crystal	case	functional	remark	shortest Pt-Pt distance in the cluster [angstrom]	shortest distance to a surface O atom [angstrom]	overall charge state of the cluster from Bader charge analysis [e]	Hirshfeld-partitioned net spin moment on the supported cluster [μ_B]	cluster/support interaction energy with the isolated cluster kept at its adsorbed geometry (positive for attraction) [eV]
a 3-atom Pt cluster on bare rutile TiO2(110)	lowest flat-lying form	r2SCAN+rVV10	depends on the slab's thickness	2.45	2.09	0.27	0.0	4.25